Calculated properties

Compound & Symmetry & System & Method & Remark & Net spin moment of the cell [μB] & Largest spin moment on one atom [μB] \\
\hline
Sn2Zn2NaK3 & Pm, #6 & V_Na^× defect, cell size N_atoms = 32 & DFT-r2SCAN & doubtful: the moment doesn't fit the electron count, so bands are partly filled on this k-mesh & 0.750 & 0.110 \\
Al2Fe3Si3 & P-1, #2 & Mo_Al defect (13-fold site), 1 in every 8 substituted & DFT (LDA) & doubtful: the moment doesn't fit the electron count, so bands are partly filled on this k-mesh & 0.860 & 0.256 \\